Computed values

compound  space group  system  functional  remark  result
gas-phase negative ion formation via e⁻ + CH2BrI → CHBrI⁻ + H  -  -  r2SCAN-D4//ωB97X-D3(BJ)  not checked against measurements  thermochemical threshold at 0 K 2.19 eV
amorphous WO3 with 4.1 OH per nm² (a model of tungsten's native oxide)  -  reaction O-H* + Hf(MeCp)2Me(OMe) → O-Hf(MeCp)2Me* + MeOH (Hf(MeCp)2Me(OMe) = methoxo(methyl)bis(methylcyclopentadienyl)hafnium), 1.46 nm² cell, gas at 10 Pa  transition-state theory on optB88-vdW//r2SCAN+rVV10  r2SCAN+rVV10 missed its lab check on sticking probabilities; an upper limit; no saddle was found; one patch of a glass that a learned potential made  log10 of the reactive sticking probability at 250 °C 0.0
silicon (100) surface in the 2×1 reconstruction with one fluorine atom at each end of every dimer  -  etch step (*Si)2(*SiF)SiF + HF(g) → (*Si)2SiF2 + *SiHF (HF breaking the Si-Si dimer bond; doped with P; P in place of a subsurface Si, two bonds from the site), 1.18 nm² cell  r2SCAN+rVV10  a state is metallic, and so sensitive to the k-mesh; for very heavy doping, and the dopant's effect is uncertain by about 0.1 eV  Si–F distance of the newly created bond at the product geometry 1.59 Å; Si–H distance of the newly created bond at the product geometry 1.47 Å
zinc-blende Si0.5Ge0.5  -  germanium–silicon divacancy, an ordered alloy, charge +1, spin 1/2, about Cs symmetry, nucleus: Si with 3 Ge at 2.39 to 2.40 Å, with the most spin  DD-PBE0 on HSE06 geometries  -  spin-up minus spin-down electron count in the atom's Voronoi cell 0.378 electrons
a-SiO2 (4.1 OH/nm²)  -  reaction C2H2N3* + H* → triazole at a full inhibitor layer of 1,2,4-triazole (bound by triazole + OH* → C2H2N3* + H2O; 3.4 per nm²), 1.45 nm² cell  transition-state theory on ωB97M-V//r2SCAN+rVV10  r2SCAN+rVV10 missed its lab check on layers' densities and losses; a lower path may exist; one patch of a glass that a learned potential made; the products lie above the transition state; the slab has a lower form  Arrhenius activation energy in the forward direction at 250 °C 1.08 eV; base-10 logarithm of the forward rate constant in s⁻¹ at 250 °C 2.2
clean NiAl(110) surface  -  Zn atom (in CH3Zn; bonded to C, and to 2 Ni and Al of the surface) of reacted ZnMe2 (split into CH3Zn (on Al and Ni) and CH3 (on Al and Ni)), coverage 1.08 per nm²  RPBE ΔSCF on r2SCAN+rVV10 geometries  its lab check passed, but had no case like this; its calibration, in a metal, may not carry over; other products may be lower  Zn 2p3/2 BE (vs. EF, one-point calibration to experiment) 1021.32 eV
(110) surface of molybdenum with a 2×1 superstructure of oxygen in threefold hollows at half-monolayer coverage  -  surface Mo atom (bonded to 2 O and 10 Mo, and to N of the adsorbate; 1.0 Å below the adsorbate-free surface's top heavy atom) beside reacted HfCp(NMe2)3 (split into C9H17HfN2 (on Mo and O) and C2H6N (on Mo)), coverage 0.89 per nm²  RPBE ΔSCF on r2SCAN+rVV10 geometries  its lab check passed, but had no case like this; other products may be lower  Mo 3d5/2 BE (vs. EF, one-point calibration to experiment) 228.36 eV; Mo 3d5/2 binding energy shift relative to the substrate peak 0.47 eV
ZnGaInO4  P2/m, #10  substitutional silver impurity at the gallium site, with its cations ordered, net spin 1 μB at charge -1 and 0 μB at charge -2  r2SCAN  one charge would lose its carrier to a band; such values missed their lab check  0 K emission peak width (FWHM) for capture of a VBM hole by the -2 charge state 0.42 eV
GaN(0001), with three Cl for every four top Ga atoms  -  reaction Ga* + Cl* + CH4(g) → Ga(CH3)* + HCl(g) at a top Ga atom (originally bonded to 3 N and 2 Cl), 1.05 nm² cell  ωB97M-V//r2SCAN+rVV10  not checked against measurements; the polar slab has an unscreened field  energy change on ligand uptake 1.27 eV
splitting of RhCl(CO)* into co-products RhCl* and CO* on the (211) face of rhodium  -  -  rev-vdW-DF2  this method puts whole depositions too far uphill  ΔE_rxn (species adsorbed separately) -0.15 eV
two-atom system of uncharged Fe and Sn in free space  -  lowest electronic state found, relative to the separate atoms  scalar-relativistic LDA  not checked against measurements  interaction energy at a separation of 0.7 Å 610.4 eV; interaction energy at a separation of 0.8 Å 372.3 eV; interaction energy at a separation of 0.9 Å 236.6 eV; interaction energy at a separation of 1 Å 152.7 eV; interaction energy at a separation of 1.1 Å 97.61 eV; interaction energy at a separation of 1.2 Å 61.21 eV
sublimation Ga2(C7H17N2O)2(Me)4(s) → Ga2(C7H17N2O)2(Me)4(g) (C7H17N2O has SMILES CN(C)CC([O-])CN(C)C)  -  molecular crystal, space group P-1, 1 formula unit per primitive cell, hypothetical packing copied from the In analogue, an ordered model of a disordered crystal  r2SCAN-D4//rev-vdW-DF2  the same calculation in rev-vdW-DF2 missed its lab check on differences between like compounds  sublimation energy at 0 K without ZPE 129.1 kJ mol⁻¹; heat of sublimation at 298 K (approximated as static energy − 2RT) 124.2 kJ mol⁻¹; D4 dispersion contribution to the static sublimation energy 91.8 kJ mol⁻¹
regular Sn-Al bond with added H near the interface of amorphous Al2O3 on SnO(001)  -  0.7 Å into the SnO from interface 1  HSE06+D3(BJ)  one site in one model; the passivant doesn't stay bonded at the defect; the defect moves or rebonds away from this site; not checked against measurements  energy cost of removing the bound H as a free atom with the Fermi energy at the valence band edge Ev of SnO 2.29 eV; energy released on binding a free H atom with the Fermi level in the middle of the SnO band gap 2.17 eV; H binding energy relative to the gas-phase atom (positive when bound, electron chemical potential at the SnO CBM) 2.05 eV
orthorhombic Hf0.5Zr0.5O2 MIM structure (W(001) electrodes, O excess of 6.0 atoms/nm²)  -  H on O's site (1.1 Å outside the electrode's outer plane that the polarization points towards; nearest its centre are H at 0.0 Å, W at 2.0 Å and W at 2.0 Å) in a stack  PBEsol on r2SCAN geometries  atoms' shifts narrowly missed their lab check; one small model of the interface; the stack has a lower, rebuilt form; includes a wider rearrangement of the stack  defect-induced initial-state W 4f CLS of a single atom at 3.5 Å from the centre of the defect 0.04 eV; defect-induced initial-state W 4f CLS of a single atom at 3.6 Å from the centre of the defect 0.06 eV; defect-induced initial-state O 1s CLS of a single atom at 3.6 Å from the centre of the defect 0.28 eV; defect-induced initial-state Zr 3d CLS of a single atom at 3.9 Å from the centre of the defect 0.05 eV
atomic N adsorbed on chlorinated monoclinic HfO2(-111), with 2.3 terminal Cl and 6.9 bridging Cl per nm²  -  coverage 0.76 per nm²  r2SCAN+rVV10  at best metastable, as a reacted form is lower in r2SCAN+rVV10  energy cost of deforming the surface to its adsorbed geometry 0.75 eV; interaction energy between the deformed adsorbate and the deformed surface -1.59 eV; nonlocal dispersion contribution to the adsorption energy -0.11 eV; zero-point vibrational energy difference upon adsorption 0.08 eV; top harmonic vibrational wavenumber of the adsorbate 704 cm-1
gas-phase dissociative ionization e⁻ + SnMeCl → SnMe⁺ + Cl + 2 e⁻  -  -  ωB97M-V//ωB97X-D3(BJ)  not checked against measurements  thermochemical threshold at 0 K 10.72 eV